{"compound": "clean InP(110) surface", "system": "surface In atom (bonded to 2 P, and to F and Cl of the adsorbate; 0.7 Å below the adsorbate-free surface's top heavy atom) beside reacted ClF3 (split into Cl (on In and P), 2 × F (on In) and F (on P)), adsorbed at an areal density of 0.68/nm²", "method": "r²SCAN+rVV10", "remark": "other products may be lower", "shortest bond length In-P [Å]": 2.45, "longest bond length In-P [Å]": 2.46, "bond length In-F (to the adsorbate) [Å]": 2.09, "bond length In-Cl (to the adsorbate) [Å]": 2.73}